{"formula": "ZrNbC2", "sg": "R-3m", "case": "wavelength: 633, thickness: 10", "xc": "PBEsol", "yellowness (b*)": -10, "CIELAB chroma": 11, "flat-surface solar absorptance [%]": 49, "visible light transmission (VLT) at 10 nm film thickness [%]": 42, "hyperbolic window width ΔE [eV]": 0.00, "reflectance difference between polarizations at 633 nm [points]": 3}
{"formula": "Tm₆Ni₂Sn", "sg": "Immm, no. 71", "case": "wavelength: 633, thickness: 10", "xc": "PBEsol", "yellowness (b*)": 3, "CIELAB chroma": 3, "flat-surface solar absorptance [%]": 42, "visible light transmission (VLT) at 10 nm film thickness [%]": 27, "hyperbolic window width ΔE [eV]": 0.00, "reflectance difference between polarizations at 633 nm [points]": 13}
{"formula": "Hf₂Se", "sg": "Pnnm, no. 58", "case": "wavelength: 633, thickness: 10", "xc": "r2SCAN+rVV10", "yellowness (b*)": 1, "CIELAB chroma": 1, "flat-surface solar absorptance [%]": 46, "visible light transmission (VLT) at 10 nm film thickness [%]": 23, "hyperbolic window width ΔE [eV]": 0.00, "reflectance difference between polarizations at 633 nm [points]": 4}
{"formula": "Ti₂S", "sg": "Pnnm, no. 58", "case": "wavelength: 633, thickness: 10", "xc": "PBEsol", "yellowness (b*)": 2, "CIELAB chroma": 2, "flat-surface solar absorptance [%]": 42, "visible light transmission (VLT) at 10 nm film thickness [%]": 21, "hyperbolic window width ΔE [eV]": 0.00, "reflectance difference between polarizations at 633 nm [points]": 4}
{"formula": "Na₂PdP", "sg": "Cmcm, no. 63", "case": "wavelength: 633, thickness: 10", "xc": "PBEsol", "yellowness (b*)": -2, "CIELAB chroma": 8, "flat-surface solar absorptance [%]": 63, "visible light transmission (VLT) at 10 nm film thickness [%]": 54, "hyperbolic window width ΔE [eV]": 0.42, "reflectance difference between polarizations at 633 nm [points]": 21}
{"formula": "Rh₅Cu", "sg": "P3̄m1, no. 164", "case": "wavelength: 800, thickness: 10", "xc": "r2SCAN", "yellowness (b*)": 3, "CIELAB chroma": 3, "flat-surface solar absorptance [%]": 17, "visible light transmission (VLT) at 10 nm film thickness [%]": 13, "hyperbolic window width ΔE [eV]": 0.00, "reflectance difference between polarizations at 800 nm [points]": 0}
{"formula": "CrB-type LaGa", "sg": "Cmcm, no. 63", "case": "wavelength: 633, thickness: 10", "xc": "PBEsol", "yellowness (b*)": 3, "CIELAB chroma": 6, "flat-surface solar absorptance [%]": 41, "visible light transmission (VLT) at 10 nm film thickness [%]": 19, "hyperbolic window width ΔE [eV]": 0.00, "reflectance difference between polarizations at 633 nm [points]": 2}
{"formula": "Sc₃SbSe₂", "sg": "C2/c, no. 15", "case": "wavelength: 633, thickness: 10", "xc": "PBEsol", "yellowness (b*)": 2, "CIELAB chroma": 2, "flat-surface solar absorptance [%]": 53, "visible light transmission (VLT) at 10 nm film thickness [%]": 39, "hyperbolic window width ΔE [eV]": 0.00, "reflectance difference between polarizations at 633 nm [points]": 1}
{"formula": "CaCu₆Ge₂", "sg": "P4/mmm, no. 123", "case": "wavelength: 555, thickness: 200", "xc": "PBEsol", "yellowness (b*)": 4, "CIELAB chroma": 4, "flat-surface solar absorptance [%]": 33, "visible light transmission (VLT) at 200 nm film thickness [%]": 0.00, "hyperbolic window width ΔE [eV]": 0.00, "reflectance difference between polarizations at 555 nm [points]": 12}
{"formula": "TbFeB", "sg": "Pnma", "case": "wavelength: 633, thickness: 10", "xc": "r2SCAN", "yellowness (b*)": 6, "CIELAB chroma": 6, "flat-surface solar absorptance [%]": 47, "visible light transmission (VLT) at 10 nm film thickness [%]": 30, "mean absorption cross section per unit volume of a small sphere in water at wavelengths from 400 to 700 nm [μm² per μm³]": 18.1, "mean absorption cross section per unit volume of a small sphere in water at wavelengths from 700 to 1350 nm [μm² per μm³]": 5.6}
{"formula": "Sc₄O", "sg": "Cmce, no. 64", "case": "wavelength: 633, thickness: 10", "xc": "PBEsol", "yellowness (b*)": 4, "CIELAB chroma": 5, "flat-surface solar absorptance [%]": 48, "visible light transmission (VLT) at 10 nm film thickness [%]": 36, "hyperbolic window width ΔE [eV]": 0.00, "reflectance difference between polarizations at 633 nm [points]": 2}
{"formula": "LiSr₃Tl", "sg": "Cmcm, no. 63", "case": "wavelength: 555, thickness: 200", "xc": "PBEsol", "yellowness (b*)": 0.0, "CIELAB chroma": 2, "flat-surface solar absorptance [%]": 41, "visible light transmission (VLT) at 200 nm film thickness [%]": 0.00, "hyperbolic window width ΔE [eV]": 0.00, "reflectance difference between polarizations at 555 nm [points]": 5}
{"formula": "CoTi4Se8", "sg": "C2/m", "case": "wavelength: 633, thickness: 10", "xc": "r2SCAN", "yellowness (b*)": 6, "CIELAB chroma": 6, "flat-surface solar absorptance [%]": 60, "visible light transmission (VLT) at 10 nm film thickness [%]": 41, "hyperbolic window width ΔE [eV]": 0.00, "reflectance difference between polarizations at 633 nm [points]": 7}
{"formula": "Ni₂Zn₂Ge", "sg": "P3̄m1, no. 164", "case": "wavelength: 555, thickness: 200", "xc": "PBEsol", "yellowness (b*)": 4, "CIELAB chroma": 6, "flat-surface solar absorptance [%]": 40, "visible light transmission (VLT) at 200 nm film thickness [%]": 0.00, "hyperbolic window width ΔE [eV]": 0.00, "reflectance difference between polarizations at 555 nm [points]": 2}
{"formula": "NbVInC", "sg": "P-3m1", "case": "wavelength: 633, thickness: 10", "xc": "PBEsol", "yellowness (b*)": -2, "CIELAB chroma": 3, "flat-surface solar absorptance [%]": 46, "visible light transmission (VLT) at 10 nm film thickness [%]": 20, "hyperbolic window width ΔE [eV]": 0.00, "reflectance difference between polarizations at 633 nm [points]": 2}
{"formula": "In₃Te₂Se₂", "sg": "C2/m, no. 12", "case": "wavelength: 633, thickness: 10", "xc": "r2SCAN+rVV10", "yellowness (b*)": -11, "CIELAB chroma": 11, "flat-surface solar absorptance [%]": 61, "visible light transmission (VLT) at 10 nm film thickness [%]": 47, "hyperbolic window width ΔE [eV]": 0.03, "reflectance difference between polarizations at 633 nm [points]": 5}